DFT results

RPBE//r²SCAN+rVV10 gives a neutral Al atom on Si's site in clean Si(001)-2×1, strained by +3.0% in its plane (2.51 nm² cell) (remark: r2SCAN+rVV10 missed its lab check; a bare dimer is flat rather than buckled in some state; a structure isn't fully relaxed; on this stretched face a flat dimer may be lower; the reference has a trapped carrier, so it depends on that one's depth) a segregation energy from layer 9 to the surface layer, negative if favorable of -1.23 eV, a second-layer (first subsurface layer) segregation energy, referenced to the ninth layer, negative if favourable of -0.61 eV, a segregation energy from layer 9 to layer 3 (between dimer rows), negative if favorable of -0.55 eV, an E_seg(9→4), inter-row site, negative = favourable of -0.33 eV and an E_seg, 9th → 6th layer (negative if favorable) of -0.03 eV.
r²SCAN+rVV10 predicts that a neutral N atom on Si's site in H-terminated Si(001)-(2×1) under +1.5% in-plane strain (2.44 nm² surface cell) (remark: this method missed its lab check; includes a rearrangement of the surface) has a segregation energy from layer 9 to the surface layer, negative if favorable of -0.85 eV, a segregation energy from layer 9 to layer 3 (between dimer rows), negative if favorable of 0.28 eV, an energy change on moving the atom from the ninth to the third layer, beneath a dimer row of -0.61 eV, an E_seg(9→4), inter-row site, negative = favourable of 0.21 eV, a fourth-layer segregation energy under a dimer row, referenced to the ninth layer, negative if favourable of -0.28 eV and an E_seg, 9th → 6th layer (negative if favorable) of 0.01 eV.
HSE06-D3(BJ)//r²SCAN+rVV10 predicts that a neutral In atom on Si's site in Si(001)-2x1:Br (2.36 nm² surface cell) (remark: r2SCAN+rVV10 missed its lab check; its electronic state is in doubt) has a segregation energy from layer 9 to the surface layer, negative if favorable of -0.65 eV, a second-layer (first subsurface layer) segregation energy, referenced to the ninth layer, negative if favourable of -0.16 eV, a segregation energy from layer 9 to layer 3 (between dimer rows), negative if favorable of -0.29 eV, an energy change on moving the atom from the ninth to the third layer, beneath a dimer row of 0.14 eV, an E_seg(9→4), inter-row site, negative = favourable of -0.21 eV and a fourth-layer segregation energy under a dimer row, referenced to the ninth layer, negative if favourable of 0.15 eV.
HSE06-D3(BJ)//r²SCAN+rVV10 gives a neutral Sb atom on Si's site in clean strained-Si (001) surface (2×1, +3.0% in-plane strain) (2.51 nm² surface cell) (remark: r2SCAN+rVV10 missed its lab check; a bare dimer is flat rather than buckled in some state; a structure isn't fully relaxed; its electronic state is in doubt; on this stretched face a flat dimer may be lower; the reference has a trapped carrier, so it depends on that one's depth) a segregation energy from layer 9 to the surface layer, negative if favorable of -1.33 eV and an energy change on moving the atom from the ninth to the third layer, beneath a dimer row of 0.00 eV.